KNi2Se2 (I4/mmm, no. 139), (100) facet, 7.7 Å film by DFT-PBEsol -> surface energy σ 0.42 J/m^2
hcp Fe (P6_3/mmc, no. 194), (10-11) facet, 5.6 Å film by DFT-PBE (remark: doubtful) -> surface energy σ 3.32 J/m^2; vs lab value: Fe (δ, Im-3m): mean surface energy = 2.08 J/m² (solid at melting point)
monoclinic Ag2Te, (001) facet, 3.8 Å film by DFT-PBEsol -> surface energy σ 0.49 J/m^2
rock-salt TaC (Fm-3m, no. 225), (001) facet, 11.2 Å film by WC (remark: doubtful: it includes the strain energy of another functional's geometry) -> surface energy σ 1.85 J/m^2; vs lab value: TaC (phase not stated): mean surface energy = 1.29 J/m² (1373 K)
SrMgCuSb2 (P3m1), (11-20) surface, 8.9 Å film by DFT-PBEsol -> surface energy σ 0.55 J/m^2
NaHS (P2_1/m, no. 11), (100) facet, 11.3 Å film by r²SCAN+D4 (remark: doubtful: it includes the strain energy of another functional's geometry) -> surface energy σ 0.37 J/m^2
Cd2AsI (R3m, no. 160), (11-20) facet, 4.5 Å film by DFT-PBE (remark: doubtful: it includes the strain energy of another functional's geometry) -> surface energy σ 0.19 J/m^2
MgSnN2 (P-6m2, no. 187), (11-20) facet, 3.7 Å film by WC -> surface energy σ 1.16 J/m^2
TaNbP4 (Cm, no. 8), (010) facet, 6.5 Å film by DFT-PBEsol -> surface energy σ 2.10 J/m^2
Ge2Sb2Te5 (Cm, no. 8), (010) facet, 6.0 Å film by DFT (r2SCAN) -> surface energy σ 0.10 J/m^2
BaHfS3 (P3m1, no. 156), (11-20) facet, 6.7 Å film by DFT-PBE (remark: doubtful: it includes the strain energy of another functional's geometry) -> surface energy σ -0.05 J/m^2
ReTe2 (Pa-3), (001) surface, 6.5 Å film by DFT-PBE -> surface energy σ 0.18 J/m^2
GaAlNP (P3m1, no. 156), (11-20) facet, 8.9 Å film by rSCAN (remark: doubtful: it includes the strain energy of another functional's geometry) -> surface energy σ 0.43 J/m^2
CdSb (Pbca, no. 61), (010) facet, 8.3 Å film by DFT-PBE (remark: doubtful: it includes the strain energy of another functional's geometry) -> surface energy σ 0.30 J/m^2
TaNbN2 (P-6m2, no. 187), (11-20) facet, 7.4 Å film by r²SCAN+SOC (remark: doubtful: it includes the strain energy of another functional's geometry) -> surface energy σ 2.80 J/m^2
NbMn (Cmmm, no. 65), (010) facet, 6.7 Å film by DFT-PBEsol -> surface energy σ 2.26 J/m^2
cubic K2SiF6 (Fm-3m, no. 225), (110) facet, 5.7 Å film by DFT (LDA) (remark: doubtful: it includes the strain energy of another functional's geometry) -> surface energy σ 0.43 J/m^2
MoO2-type TcO2, (010) facet, 4.8 Å film by DFT-PBEsol -> surface energy σ 1.75 J/m^2
VWN2 (Imm2), (100) surface, 7.0 Å film by DFT-PBEsol -> surface energy σ 2.97 J/m^2
Co2NiSi6 (I4/mmm, no. 139), (101) facet, 11.1 Å film by DFT-PBEsol (remark: doubtful: it includes the strain energy of another functional's geometry) -> surface energy σ 1.95 J/m^2
NaMo3Se3 (P6_3/m, no. 176), (0001) facet, 6.8 Å film by DFT-PBE -> surface energy σ 0.88 J/m^2
ZrTaC2 (P4/mmm), (110) surface, 6.9 Å film by DFT (LDA) (remark: doubtful: it includes the strain energy of another functional's geometry) -> surface energy σ 1.83 J/m^2
InAlZnO4 (R3m, no. 160), (11-20) facet, 6.6 Å film by DFT (r2SCAN) -> surface energy σ 1.27 J/m^2
TiNiSi (F-43m), (110) surface, 3.9 Å film by MACE-MPA-0+D3(BJ) (machine-learned potential) -> surface energy σ 2.58 J/m^2
InAlAsSb (R3m, no. 160), (11-20) facet, 8.7 Å film by DFT-PBEsol (remark: doubtful: it includes the strain energy of another functional's geometry) -> surface energy σ 0.44 J/m^2
Tl2VCS (P-6m2, no. 187), (11-20) facet, 5.1 Å film by DFT (LDA) -> surface energy σ 0.77 J/m^2
CoMn (R-3m, no. 166), (10-10) facet, 3.5 Å film by DFT-PBE (remark: doubtful: it includes the strain energy of another functional's geometry) -> surface energy σ 3.15 J/m^2
BaCaF4 (R-3m), (11-20) surface, 6.2 Å film by DFT-PBEsol -> surface energy σ 0.43 J/m^2
ZrSiO4 (F-43m, no. 216), (110) facet, 11.7 Å film by DFT-PBEsol -> surface energy σ 1.44 J/m^2
Ga3PAs2 (P3m1, no. 156), (11-20) facet, 7.9 Å film by r²SCAN+D3(BJ) (remark: doubtful: it includes the strain energy of another functional's geometry) -> surface energy σ 0.90 J/m^2
CoAl2 (P-3m1, no. 164), (11-20) facet, 4.1 Å film by MACE-MPA-0 (machine-learned potential) -> surface energy σ 1.62 J/m^2
CdHgS2 (P3m1, no. 156), (11-20) facet, 8.3 Å film by PET-OMat-S+D3(BJ) (machine-learned potential) -> surface energy σ 0.41 J/m^2